Crystal, System, Theory, Remark, Result
"a 3-atom Pt cluster on Si(100)-(2×1), with one H on each dimer atom", "lowest form found, including any reaction with the surface", r2SCAN+rVV10, "this method missed its lab check; may include a change of the surface itself; it reacts with the surface, and a lower structure may well be missing", "energy released per atom when isolated adatoms aggregate into the cluster (positive if exothermic) 0.62 eV; energy per atom relative to the bulk metal 0.45 eV; cohesive energy per atom of the adsorbed cluster, including its bonding to the surface, vs. free atoms (positive = bound) 5.66 eV"
Ti_3/TiN(100) (clean surface), "lowest form found, unreacted with the surface", DFT-PBEsol, the same calculation in r2SCAN+rVV10 missed its lab check; its magnetic state differs between methods, "energy released per atom when isolated adatoms aggregate into the cluster (positive if exothermic) 1.04 eV; single-atom removal energy, referenced to an isolated adatom on the surface 1.51 eV; energy per atom relative to the bulk metal 1.34 eV; cohesive energy per atom of the adsorbed cluster, including its bonding to the surface, vs. free atoms (positive = bound) 4.48 eV"